DFT results

the elementary step SiH$_{3}$Cl* → SiH$_{3}$* + Cl* on RuSi(110) (CsCl structure, Ru/Si termination) precovered with 12.3 F nm⁻² (surface cell area 0.97 nm²) was studied in rev-vdW-DF2 (remark: this method missed its lab check on clean surfaces' barriers; the surface itself rearranges; the layer rearranges into a lower form than its reference; the layer has a lower arrangement that the search missed; the barrier may be far too high, as the path may not begin at the reactant's lowest pose; counts from the reactant's rearranged layer; the top may be too high, as its layer is in a higher form than the reactant's; may include a further rebuilding of the surface; only an estimate, as no saddle converged), where its reverse activation barrier from the separately adsorbed products equals 1.15 eV.

SiH$_{2}$Cl$_{2}$* dissociation to SiHCl$_{2}$* and H* on C$_{6}$H$_{6}$-precovered (1.7 nm⁻²), Si-terminated C54-TiSi$_{2}$(111) (surface cell area 1.82 nm²) was studied in r2SCAN+rVV10//rev-vdW-DF2 (remark: the same calculation in rev-vdW-DF2 missed its lab check on clean surfaces' barriers), where its reverse activation barrier from the separately adsorbed products equals 0.56 eV and its energy of the transition state relative to the gas-phase reactant equals -0.57 eV.

Within RPBE//rev-vdW-DF2, the reaction Si3H8* → SiH3SiHSiH3* + H* on Si-terminated MnP-type RhSi(011) (axes b < a < c) precovered with 8.8 Cl per nm² (1.58 nm² cell) (remark: an adsorbed state may be short-lived; the barrier may be far too high, as the path may not begin at the reactant's lowest pose; the layer rearranges into a higher form than its reference, and a lower one may exist; the barrier may be too low, as DFT didn't follow the whole path) is found to have a reverse activation barrier from the separately adsorbed products of 1.92 eV.

Within rev-vdW-DF2, the reaction Ir(cyclo[CCH2CH2CHCHCH2CH2CH])(MeCp)* → Ir(MeCp)* + cyclo[CCH2CH2CHCHCH2CH2CH]* on Ir(111) precovered with 3.7 N per nm² (surface cell area 1.61 nm²) (remark: this method missed its lab check on clean surfaces' barriers; DFT didn't follow the whole path) is found to have a reverse activation barrier from the separately adsorbed products of 2.21 eV.

Within r2SCAN+rVV10//rev-vdW-DF2, SiH$_{3}$Cl(ad) → SiH$_{3}$(ad) + Cl(ad) on Ni/Si-terminated NiSi(111) precovered with CO at 8.6 × 10¹⁴ cm⁻² (surface cell area 1.16 nm²) (remark: the same calculation in rev-vdW-DF2 missed its lab check on clean surfaces' barriers; the surface itself rearranges; the layer rearranges into a higher form than its reference, and a lower one may exist; the barrier may be too high, as the path starts above the reactants' lowest state) is found to have a reverse activation barrier from the separately adsorbed products of 2.63 eV.

Within RPBE//rev-vdW-DF2, the reaction SiH3Cl* → SiH3* + Cl* on Si-terminated Mo3Si(110) precovered with 5.9 I per nm² (1.35 nm² cell) (remark: an adsorbed state may be short-lived) is found to have a reverse activation barrier from the separately adsorbed products of 0.33 eV.

Si$_{3}$H$_{8}$* → SiH$_{3}$SiHSiH$_{3}$* + H* on Co/Si-terminated CoSi(100) with 1.3 iPr-amd per nm² (1.56 nm² cell, iPr-amd: N,N'-diisopropylacetamidinate) was studied in optB88-vdW//rev-vdW-DF2 (remark: the same calculation in rev-vdW-DF2 missed its lab check on clean surfaces' barriers), where its reverse activation barrier from the separately adsorbed products equals 0.06 eV and its energy of the transition state relative to the gas-phase reactant equals -2.68 eV.

Within rev-vdW-DF2, NiCl$_{2}$* → NiCl* + Cl* on H-precovered, Si-terminated NiSi$_{2}$(111) (7.8 H/nm²) (surface cell area 1.15 nm²) (remark: this method missed its lab check on clean surfaces' barriers; an adsorbed state may be short-lived; the layer rearranges into a higher form than its reference, and a lower one may exist) is found to have a reverse activation barrier from the separately adsorbed products of 0.78 eV.